According to DFT (PBE), the cadmium antimonide CdSb4 (P2_1/c) has a lowest optical phonon at the zone centre (negative if imaginary) of 14.50 cm⁻¹.
According to PBE+D3(BJ), the indium vanadium selenide InVSe4 (Pmn2_1) has a density of states within about 0.4 eV of the Fermi level of 0.559 states/eV per atom.
According to DFT (PBEsol), a neutral magnesium-on-titanium antisite defect in B2MgO6Ti (R-3) (40-atom host supercell) has a net spin moment of the cell of 2 μB and a largest spin moment on one atom of 0.117 μB.
At the LDA+U level, the (100) face of ordered Zr0.5Ti0.5O2 (Pmma) (7.8 Å slab) shows an electron affinity of 4.06 eV.
At the r2SCAN meta-GGA level, the lanthanum yttrium aluminum oxide LaY3Al4O12 (Im-3m) shows a theoretical band gap of 3.57 eV.
According to HSE06@PBE, the (010) surface of SiO2 (Pna21) (14.1 Å film) has a theoretical band gap of 5.71 eV. As measured, bulk SiO2 (phase not stated) has a band gap of 9.0 eV (indirect).
According to DFT-LDA, the (11-20) surface of Ga4AlP5 (R3m) (5.7 Å film) has a theoretical band gap of 0.27 eV.
At the DFT (PBE) level, Al2Si (P-3m1) shows a density of states within about 0.2 eV of the Fermi level of 0.400 states/eV per atom and a mean Fermi velocity of 13.67 10⁵ m/s.